Computed values

Compound, Case, Method, Remark, Result
(101) face of alpha-cristobalite SiO2 with 2.4 O-bound trimethylsilyl groups and 2.4 OH groups per square nanometre, "Si atom (in a molecule with no bond to the surface; bonded to 4 O) of intact adsorbed Si(OEt)4, adsorbed at a surface density of 0.61 × 10¹⁴ per cm²", HSE06 ΔSCF on r2SCAN+rVV10 geometries, "its lab check passed, but had no case like this; one of several forms of this termination", "Si 2p3/2 core ionization energy (relative to the vacuum level of the surface with no adsorbate, calibrated using one experimental peak) 107.34 eV; ΔBE(Si 2p3/2) vs. the substrate peak -0.53 eV"
bare silicon (111) in the adatom and rest-atom (2×2) reconstruction, "surface Si atom (bonded to 3 Si, and to C of the adsorbate; 1.2 Å below the adsorbate-free surface's top heavy atom) beside reacted acetic acid (inserted into a surface Si-Si bond), adsorbed at a surface density of 0.65 × 10¹⁴ per cm²", HSE06 ΔSCF on r2SCAN+rVV10 geometries, the real surface's full reconstruction is left out; other products may be lower, "Si 2p3/2 core ionization energy (relative to the vacuum level of the surface with no adsorbate, calibrated using one experimental peak) 104.25 eV; ΔBE(Si 2p3/2) vs. the substrate peak 0.15 eV"
pristine monoclinic HfO2(001), "Si atom (in H5Si2; bonded to 3 H and Si) of reacted Si2H6 (split into H5Si2 (on Hf and O) and H (on Hf)), adsorbed at a surface density of 0.95 × 10¹⁴ per cm²", PBEsol ΔSCF on r2SCAN+rVV10 geometries, "its lab check passed, but had no case like this; the surface is metastable, as it has a lower form; other products may be lower", "Si 2p3/2 core ionization energy (relative to the vacuum level of the surface with no adsorbate, calibrated using one experimental peak) 106.04 eV"